Simulation summary

Q: What does r²SCAN give for the B2 ZnMn(111) surface (space group No. 221) (terminated by half a plane of Mn, with Zn beneath)?
A: The mean tensile surface stress (τ_11 + τ_22)/2 is 1.1 N/m.

Task: estimate the r²SCAN result for the Heusler InPd₂Lu(110) surface (space group No. 225) (InPd2Lu-terminated, with InPd2Lu beneath).
Answer: surface energy per unit area 1.2 J m-2